With rMS-RPBEl, we obtain for Cs2FeBrF6 [I4/mmm] (+1.2% uniaxial strain along [110]) a maximum atom-resolved spin moment of 2.761 Bohr magnetons.